First-principles data

Formula; Space group; Functional; Remark; Result
Cu2HgSiS4; I-42m, No. 121; GAM; doubtful; hole conductivity effective mass (directional harmonic mean) 0.590 m_e
Al5As3Sb2; Imm2; TM; -; hole conductivity effective mass (directional harmonic mean) 0.320 m_e
ScVO4; P2/c, No. 13; rev-vdW-DF2+U; -; hole conductivity effective mass (directional harmonic mean) 1.372 m_e
CsIn4Br5; I4/m, No. 87; r2SCAN; -; hole conductivity effective mass (directional harmonic mean) 0.679 m_e
Ca4B2O6BrCl; P3m1; HLE16; -; hole conductivity effective mass (directional harmonic mean) 1.685 m_e
Cd3GeI8; R-3m, No. 166; rVV10; -; "hole conductivity effective mass (directional harmonic mean) 1.030 m_e; Hill-averaged shear modulus GH 9.00 GPa; E_Hill 23.44 GPa; single-crystal elastic constant C11 39.56 GPa; single-crystal elastic constant C12 15.73 GPa; single-crystal elastic constant C13 11.16 GPa"
Ga2AlAsS3; Cm, No. 8; PBEsol; -; "hole conductivity effective mass (directional harmonic mean) 0.506 m_e; Hill-averaged shear modulus GH 25.00 GPa; E_Hill 62.36 GPa; highest zone-center phonon frequency of the computed cell 495.0 1/cm; Hill-averaged Poisson ratio 0.247; polycrystalline longitudinal elastic wave velocity vl 4.543 km s⁻¹"
YTlSe2; P63/mmc, No. 194; MN15-L; -; hole conductivity effective mass (directional harmonic mean) 0.316 m_e
Cs4H4TeS3; Cm; LDA; doubtful; hole conductivity effective mass (directional harmonic mean) 4.022 m_e
In4GaAl3P8; P-4m2, No. 115; BLYP; -; hole conductivity effective mass (directional harmonic mean) 0.193 m_e
RbBiTe2; R-3m, No. 166; WC; doubtful; hole conductivity effective mass (directional harmonic mean) 0.832 m_e
Ba2CdO3; P-3m1, No. 164; LAK; -; hole conductivity effective mass (directional harmonic mean) 1.050 m_e
BaCaPCl; R3m, No. 160; PBEsol; -; "hole conductivity effective mass (directional harmonic mean) 0.839 m_e; Hill-averaged shear modulus GH 16.55 GPa; E_Hill 42.62 GPa; single-crystal elastic constant C11 60.26 GPa; single-crystal elastic constant C12 24.55 GPa"
Ca4Mg2Te5S; C2/m; r²SCAN+D3(BJ)-ATM; -; hole conductivity effective mass (directional harmonic mean) 0.422 m_e
KLi2F3; Immm, No. 71; HSE06; doubtful; hole conductivity effective mass (directional harmonic mean) 2.354 m_e
Li2CuPS4; I-4; LDA; -; "hole conductivity effective mass (directional harmonic mean) 1.056 m_e; Hill-averaged shear modulus GH 20.75 GPa; E_Hill 55.12 GPa; single-crystal elastic constant C11 74.23 GPa; single-crystal elastic constant C12 37.56 GPa; single-crystal elastic constant C13 47.04 GPa"